Simulation summary

| formula | system | method | remark | total EI cross section (70 eV) [Å²] | total EI cross section (100 eV) [Å²] | total EI cross section (200 eV) [Å²] | total EI cross section (500 eV) [Å²] | total EI cross section (1000 eV) [Å²] |
|---|---|---|---|---|---|---|---|---|
| gaseous AuMe | name: methylgold | binary-encounter-Bethe (BEB) theory on G0W0 levels//ωB97X-D3(BJ) | not checked against measurements | 10.5 | 10.2 | 8.22 | 4.90 | 2.99 |